Simulation summary

Formula	Symmetry	Method	Remark	Highest zone-center phonon [cm⁻¹]
O4 Te1 Zn1	P2/c	r2SCAN meta-GGA	without LO-TO splitting	787
FeOCl-type zirconium nitride bromide	-	r²SCAN+rVV10	without LO-TO splitting	656